Calculated properties

compound & symmetry & case & theory & result \\
\hline
Mn$_{12}$Co$_4$Al$_{15}$Ge & I4mm & - & r2SCAN meta-GGA & density of states N(E) averaged over approximately E$_F$ ± 0.4 eV 0.463 states/eV per atom; spin polarization ratio near the Fermi energy -27.96 %; highest spin magnetic moment among all atomic sites 2.887 μB \\
SrCa2LaIr & P4/mmm & Sc substituting for Sr, 25% Sc & DFT (PBEsol) & density of states N(E) averaged over approximately E$_F$ ± 0.4 eV 0.839 states/eV per atom \\
Ta3NbRu4 & P4/mmm & - & r2SCAN+rVV10 & density of states N(E) averaged over approximately E$_F$ ± 0.4 eV 0.768 states/eV per atom \\
La$_2$Pd$_4$Ge$_3$As & P4mm & - & HSE06 hybrid DFT & density of states N(E) averaged over approximately E$_F$ ± 0.4 eV 0.371 states/eV per atom \\
Co$_4$NiCu$_2$ & R3m & point defect Ir$_\text{Co}$ (next to 6 Co, 3 Cu and 3 Ni), 6.25% Ir & r2SCAN meta-GGA & density of states N(E) averaged over approximately E$_F$ ± 0.4 eV 0.780 states/eV per atom; spin polarization ratio near the Fermi energy -61.13 %; M$_{tot}$ per cell 30.69 μB; highest spin magnetic moment among all atomic sites 1.973 μB \\
Y$_5$TeSe$_5$ & C2/m & - & DFT-LDA & density of states N(E) averaged over approximately E$_F$ ± 0.4 eV 0.366 states/eV per atom \\
4Hb-tantalum disulfide & - & - & HISS & density of states N(E) averaged over approximately E$_F$ ± 0.4 eV 0.422 states/eV per atom \\
Mo3B2 & P4/mbm & - & WC & density of states N(E) averaged over approximately E$_F$ ± 0.4 eV 0.537 states/eV per atom \\
Y$_2$CuNi$_3$Ge$_4$ & P$\bar{4}$m2 & neutral point defect Va$_\text{Ge}$ (site 2 of 3), 30-atom cell & r2SCAN meta-GGA & density of states N(E) averaged over approximately E$_F$ ± 0.4 eV 0.490 states/eV per atom \\
MoNi$_5$ & F$\bar{4}$3m & point defect Re$_\text{Mo}$, 1 in 4 & optB88-vdW & density of states N(E) averaged over approximately E$_F$ ± 0.4 eV 1.069 states/eV per atom \\
TiPt$_2$Se$_3$Te$_3$ & P3m1 & point defect Br$_\text{Te}$ (site 3 of 3), 1 in 12 & DFT-LDA & density of states N(E) averaged over approximately E$_F$ ± 0.4 eV 0.534 states/eV per atom; spin polarization ratio near the Fermi energy 12.73 %; M$_{tot}$ per cell 1.062 μB; highest spin magnetic moment among all atomic sites 0.245 μB \\
hexagonal zirconium monoxide & P$\bar{6}$2m & - & HSE06 hybrid DFT & density of states N(E) averaged over approximately E$_F$ ± 0.4 eV 0.025 states/eV per atom \\